- NiAs-type AlAs (P63/mmc), -1% uniaxial strain along [0001]: AM05 minimum optical phonon frequency ω_min at the Γ point (imaginary modes negative) 164.3 1/cm